DFT results

Task: estimate the PBEsol ΔSCF on r2SCAN+rVV10 geometries result for an O atom (bonded to C, and to 2 W of the surface) of intact adsorbed CO2 on clean W(110) surface (surface coverage 0.88 nm⁻²) (remark: not checked against measurements; at best metastable, as a reacted form is lower).
Answer: O 1s XPS chemical shift referenced to O bonded to C in the free CO2 molecule after addition of the adsorbate-free surface's work function -4.97 eV

Task: estimate the scalar-relativistic r2SCAN result for a two-atom system of uncharged Ne and K in free space (lowest electronic state obtained, classical binary collision, repulsive part of the potential only, potassium on neon at rest, incident energy in the lab frame) (remark: not checked against measurements).
Answer: stopping cross section due to elastic nuclear collisions at 294 eV 344 eV Å², stopping cross section due to elastic nuclear collisions at 881 eV 545 eV Å², stopping cross section due to elastic nuclear collisions at 2938 eV 847 eV Å² and stopping cross section due to elastic nuclear collisions at 8813 eV 1020 eV Å²

Task: estimate the DFT-r2SCAN result for the recoil ejection of SiF from the surface of H/Si(100)-(2×1) (1 H per dimer atom, then H → F at 0.8 nm⁻²) (center-of-mass impulse on SiF along the outward normal, with its Si atom 1.51 Å below the highest atom and 3 Si-Si bonds to the substrate, cell area 1.18 nm², T = 0 K) (remark: this method missed its lab check on differences between elements' cohesive energies).
Answer: energy cost of removing a neutral SiF group with both fragment and surface held rigid 6.41 eV

Q: What does HSE06-D3(BJ)//r2SCAN+rVV10 give for the reaction O-[C5H13O2Si]* + Hf(NMe2)4 → O-Hf(NMe2)3* + [C5H13O2Si]NMe2* (Hf(NMe2)4 = tetrakis(dimethylamido)hafnium) at a full inhibitor layer of trimethoxy(propyl)silane (bound by Si(nPr)(OMe)3 + H* → SiC5H13O2* + CH4O; 2.5 per nm²), less one molecule per cell, on amorphous HfO2 with 6.7 OH/nm² (1.19 nm² supercell) (remark: not checked against measurements; one patch of a glass that a learned potential made; other bonds change too)?
A: The final-state energy with products adsorbed, relative to reactants at infinite separation is -0.28 eV.

Task: estimate the HISS result for an In DB (neighbors: 2 P, 1 O) near the HfO2/InP(001) interface (In-terminated InP) (0.9 Å into the InP from interface 2, the lower cation-terminated (001) face of InP against HfO2, total charge 0, reaction: In• + H2 → In-H + H) (remark: one path at one site in one model; the dangling bond's spin starts on another atom; the released atom ends up bonded, not free; not checked against measurements).
Answer: ΔE_IS vs. DB⁰ + H2(g) -0.04 eV, energy of the transition state with respect to the neutral dangling bond plus free H2 1.91 eV, energy of the reaction-path end point relative to the neutral dangling bond and H2 at infinite separation 1.09 eV and reaction energy from isolated reactants to isolated products 1.87 eV

Q: What does r2SCAN+rVV10 give for SiMe3(OEt) adsorbed on bare Ru(0001) (adsorbed without dissociation, 0.99/nm²) (remark: at best metastable, as a reacted form is lower in r2SCAN+rVV10)?
A: The deformation energy of the surface is 0.07 eV, the adsorbate preparation energy is 0.15 eV, the adsorbate-surface interaction energy relative to the deformed fragments is -1.35 eV and the adsorption energy contribution from nonlocal vdW correlation is -0.71 eV.

Task: estimate the rev-vdW-DF2//r2SCAN+rVV10 result for H adatom on clean GaN(10-10) (coverage of 1.01 nm⁻²) (remark: not checked against measurements).
Answer: E_ads (negative for stable adsorption) -3.15 eV and ΔE_ads relative to ½ H2(g) -0.72 eV

Q: What does r2SCAN + transition-state theory with a kT/h prefactor give for an N dangling bond bonded to three Ga, close to the interface of SiO2 on polar Al0.25Ga0.75N faces (0.9 Å into the Al0.25Ga0.75N from interface 2, the N face, (000-1), of Al0.25Ga0.75N against SiO2, total charge +1, reaction: N-H + H on an anion → bare N + H2) (remark: one path at one site in one model; a lower spin state wasn't relaxed; not checked against measurements)?
A: The log10 of the ZPE-corrected forward rate constant in s⁻¹ at 125 °C is -55.2 and the log10 of the ZPE-corrected forward rate constant in s⁻¹ at 400 °C is -27.1.